DFT results

formula & system & method & remark & result \\
\hline
wurtzite AlN with Mg on 25% of the cation sites and Zr on 25% of the cation sites & stress-free, one quasi-random Al24Mg12Zr12N48 cell, single domain & LDA & not checked against measurements & piezoelectric stress coefficient e33 3.61 C m⁻²; piezoelectric stress coefficient e31 -0.83 C m⁻²; piezoelectric stress coefficient e15 -0.27 C m⁻²; e31,f -4.09 C m⁻² \\
freestanding monolayer h-BN with Mo substituted at the B site & - & dielectric-dependent range-separated hybrid r²SCAN & the electrons may not be bound; the conduction band edge is a weakly bound state; such values missed their lab check & E_CBM - E(0/1−) 1.39 eV \\
Mo6InS8 Chevrel phase & r2SCAN structure & HSE06 & - & (ρ₀λ)_a, constant mean free path 58.2 ×10⁻¹⁶ Ω m²; ρλ along the c axis at constant λ 30.1 ×10⁻¹⁶ Ω m²; ρλ product (constant mean free path, from the direction-averaged conductivity) 44.4 ×10⁻¹⁶ Ω m² \\
Cu (111), bare & SiH2I2 adsorbed, 0.88 nm² cell, gas at 10 Pa & transition-state theory on rev-vdW-DF2//r²SCAN+rVV10 & this method missed its lab check on desorption; the adsorbed molecule has a nearly broken bond & lg θeq for molecular adsorption at 250 °C, with no reactions considered 0.0 \\
Al/Co-terminated CoAl(110) with adsorbed PF3 & - & rev-vdW-DF2 & this method missed its lab check on binding energies & adsorption Gibbs free energy ΔG_ads(T, p) at T = 200 °C and p = 10 Pa, harmonic approximation -0.66 eV; adsorption Gibbs free energy ΔG_ads(T, p) at T = 300 °C and p = 10 Pa, harmonic approximation -0.41 eV; adsorption Gibbs free energy ΔG_ads(T, p) at T = 400 °C and p = 10 Pa, harmonic approximation -0.16 eV \\
bare monoclinic WO3(001) & ordered monolayer of the thiol C8H18S (R-SH → RS* + H*, R = octyl, H* on a surface anion), 1.84 molecules per nm², 1 per cell & optB88-vdW on rev-vdW-DF2 geometries & not checked against measurements; protons moved, so the layer isn't quite the equation's product & ΔE_rxn per molecule (vs uncoated surface + gas, negative if favourable) -1.80 eV \\
bare (0001)-oriented ruthenium surface & ordered monolayer of the thiol C12H23F3S (R-SH → RS* + ½ H2, R = 12,12,12-trifluorododecyl), 4.54 molecules per nm², 2 per cell & optB88-vdW on rev-vdW-DF2 geometries & not checked against measurements & ΔE_rxn per molecule (vs uncoated surface + gas, negative if favourable) -3.47 eV \\
OH-terminated a-Al2O3 (rearranged) after substitution of Br for 5.4 OH per nm² & reaction OH(surface) + HBr(g) → Br(surface) + H2O(g), 1.11 nm² cell & RPBE//r²SCAN+rVV10 & not checked against measurements; a rebuilt layer, which a real surface needn't reach; one patch of a glass that a learned potential made & mean reaction energy between zero coverage and this coverage 0.02 eV; incremental reaction energy, averaged from 3.6 per nm² up to this coverage 0.31 eV \\
non-crystalline In–Ga–Zn oxide with [In]:[Ga]:[Zn] = 1:2:1 & In atom (neighbours O at 2.00, 2.10, 2.16, 2.17 and 2.27 Å; nearest metal Zn at 3.10 Å; 4.78 Å from the defect) at an O vacancy holding one H (charge 0; as H on metal; the missing O was bonded to 1 In and 2 Ga; nearest metals Ga at 1.9 Å, Ga at 1.9 Å, Zn at 3.0 Å, Ga at 3.1 Å and Ga at 3.2 Å) & r2SCAN & a learned potential made the glass; this form is never the stable one in HSE06 & integrated s spin density within the atom's PAW sphere 0.010 electrons; p contribution to the atom's net spin in its projector augmented-wave (PAW) sphere 0.006 electrons; d spin density integrated over the atom's PAW sphere 0.001 electrons \\
non-crystalline In–Ga–Zn oxide with [In]:[Ga]:[Zn] = 1:1:2 & O atom (bonded to 1 Ga and 2 Zn; 2.82 Å from the defect) at an O vacancy holding two H (charge 0; as two H on metals; the missing O was bonded to 2 In and 2 Zn; nearest metals Zn at 2.1 Å, Zn at 2.2 Å, In at 2.2 Å, In at 2.5 Å and Zn at 3.5 Å) & r2SCAN & such values missed their lab check; a learned potential made the glass & ¹⁷O quadrupolar coupling constant C_Q 4.44 MHz; EFG asymmetry parameter η 0.58 \\
amorphous SiO2 surface with 4.1 OH nm⁻² & etch step (*O)2SiF2 + HCl(g) → (*O)SiClF2 + *OH (HCl breaking the Si-O back bond), at a site where one Si atom starts bonded to F at 1.58, F at 1.58, O at 1.59, O at 1.61 Å, 1.45 nm² cell & transition-state theory on RPBE//r²SCAN+rVV10 & r2SCAN+rVV10 missed its lab check on barriers; one patch of a glass that a learned potential made; one site of one small amorphous model; the reference surface relaxed to a lower form; the surface is metastable, as it has a lower form & common logarithm of the reaction frequency per free site in s⁻¹ at 25 °C, gas supplied at 1 Torr -24.5; common logarithm of the reaction frequency per free site in s⁻¹ at 250 °C, gas supplied at 1 Torr -13.0; common logarithm of the reaction frequency per free site in s⁻¹ at 600 °C, gas supplied at 1 Torr -6.9 \\
single gas-phase pair of neutral Mo and Os atoms & lowest electronic state found, relative to the separate atoms & scalar-relativistic PBE0 & not checked against measurements; lacks spin-orbit coupling, which matters here & pair interaction energy at an interatomic distance of 1.1 Å 134.7 eV; pair interaction energy at an interatomic distance of 1.2 Å 79.85 eV; pair interaction energy at an interatomic distance of 1.3 Å 45.89 eV; pair interaction energy at an interatomic distance of 1.4 Å 25.12 eV; pair interaction energy at an interatomic distance of 1.5 Å 12.59 eV; pair interaction energy at an interatomic distance of 1.6 Å 5.220 eV \\
aqueous cleavage of the Al-O bond of Al(OH)2(H2O)-OSi(OH)3 (a cluster model of a silicate of Al) by HO2⁻ (keeping its O-O bond) & 3 further explicit waters, etchant at 1 mol/L, a path on which the metal first binds the new group & ωB97M-V/SMD//B3LYP-D4 & this method missed its lab check; the change with temperature is unreliable; the metal has fewer neighbors than in many solids, so may react far more easily than its film; the metal may hold too few waters; ωB97M-V's barriers on metals are below measured ones; forms with a further bridge, which can be much lower, were left out & Gibbs energy of activation at 80 °C taken as the largest increase from the reactants or any preceding minimum 72.0 kJ/mol; log10 of the per-bond transition state theory rate in s⁻¹ at 80 °C in 1 M etchant 2.2 \\
gaseous Si2H5(NiPr2) & name: (diisopropylamino)disilane & ωB97M-V//ωB97X-D3(BJ) & - & nitrogen 2p content of the orbital vacated by vertical electron removal 64 %; carbon 2p content of the orbital vacated by vertical electron removal 12 %; silicon 3p content of the orbital vacated by vertical electron removal 9 %; hydrogen 1s content of the orbital vacated by vertical electron removal 8 %; rms radius of the hole orbital for vertical ionization 1.9 Å \\
beta-Si3N4 & substitutional Sb on the Si site (Sb_Si), net spin 1 μB at charge -2 and 0 μB at charge -3 & HISS & it has rearranged away from the named sites; such values missed their lab check & lattice relaxation energy in charge state -2, starting from the relaxed structure of charge state -3 1.62 eV; lattice relaxation energy in charge state -3, starting from the relaxed structure of charge state -2 1.17 eV \\
carbon-doped oxide (SiCOH) with one CH3 per Si (amorphous Si22C22O33H66 model) & one HCl molecule, at one cell's lowest site, centred 2.7 Å from the nearest atom of the undisturbed glass, closest contact H to O 1.80 Å & rev-vdW-DF2 on r²SCAN+rVV10 geometries & not checked against measurements; the glass is a bond-switching model & solution energy E_sol (gas-phase reference, negative = bound) -0.49 eV \\
the gas-phase dissociative ionization e⁻ + Si(nBu)Cl2 → Si(nBu)Cl⁺ + Cl + 2 e⁻ & - & r²SCAN-D4//ωB97X-D3(BJ) & not checked against measurements & thermochemical threshold Eth(0 K) 11.24 eV \\
Si(111):F with one F per top Si & etch step (*Si)2SiF2 + HF(g) → (*Si)SiF3 + *SiH (HF breaking the Si-Si back bond; once the site has reacted with 1 F2), 1.15 nm² cell & transition-state theory on HSE06-D3(BJ)//r²SCAN+rVV10 with a CCSD(T) cluster correction & r2SCAN+rVV10 missed its lab check on barriers; an adsorbed atom starts beneath the surface & common logarithm of the reaction frequency per free site in s⁻¹ at 25 °C, gas supplied at 1 Torr -20.6; common logarithm of the reaction frequency per free site in s⁻¹ at 250 °C, gas supplied at 1 Torr -10.6; common logarithm of the reaction frequency per free site in s⁻¹ at 600 °C, gas supplied at 1 Torr -5.3 \\
CH3CH(CH3)NH2 adsorbed on Ni/Si-terminated NiSi(111) & - & detailed balance with unit sticking on r²SCAN+rVV10//rev-vdW-DF2 & the same calculation in rev-vdW-DF2 missed its lab check on binding energies & log10 k_des(200 °C) in s⁻¹ -1.1; log10 k_des(300 °C) in s⁻¹ 2.0; log10 k_des(400 °C) in s⁻¹ 4.2 \\
reaction Ni(iPr-amd)2(g) + 2/3 Si3H8(g) → NiSi2(s) + 2 CH3CH(CH3)NCCH2(g) + 2 CH3CN(g) + C2H2(g) + 20/3 H2(g) & iPr-amd: N,N'-diisopropylacetamidinate & ωB97M(2) with measured sublimation enthalpies and rev-vdW-DF2's formation energy of the solid & the same calculation in ωB97M-V missed its lab check & reaction enthalpy ΔH at T = 298 K 6.11 eV \\
clean (100) surface of TiN & tricarbonyl(cycloheptatriene)molybdenum adsorbed on a full inhibitor layer of acetic acid (bound by AcOH → C2H3O2* + ½ H2; 5.6 per nm²), less one molecule per cell,, 1.78 nm² cell & transition-state theory on r²SCAN+rVV10 & not checked against measurements; with estimated vibrations & kB T² d ln k_des/dT for molecular desorption at 250 °C 1.18 eV; log10 of the attempt frequency for molecular desorption in s⁻¹ at 250 °C 20.2; log10 of the molecular desorption rate constant in s⁻¹ at 150 °C 6.1; log10 of the molecular desorption rate constant in s⁻¹ at 250 °C 8.8; log10 of the molecular desorption rate constant in s⁻¹ at 350 °C 10.6 \\
gaseous GaMe3(AsH3) & name: (arsine)trimethylgallium & r²SCAN-D4//ωB97X-D3(BJ) & not checked against measurements; the ion is at best metastable; a dipole-bound anion wouldn't show in this basis & EA_ad 0.20 eV \\
non-crystalline In–Ga–Zn oxide with [In]:[Ga]:[Zn] = 2:1:1 & O atom (bonded to 1 In, 1 Ga and 1 Zn; 3.98 Å from the defect) at an O vacancy (charge +2; the missing O was bonded to 2 In and 2 Zn; nearest metals Zn at 1.8 Å, Zn at 2.1 Å, In at 2.3 Å, In at 2.7 Å and Ga at 3.3 Å) & LAK on r²SCAN geometries & such values missed their lab check; a learned potential made the glass; includes a lasting rearrangement of the glass & ¹⁷O quadrupolar coupling constant C_Q 3.87 MHz \\
wurtzite AlN with Ca on 16.7% of the cation sites and Hf on 16.7% of the cation sites & stress-free, one quasi-random Al32Ca8Hf8N48 cell & r2SCAN & not checked against measurements & a lattice parameter 3.302 Å; c 5.154 Å \\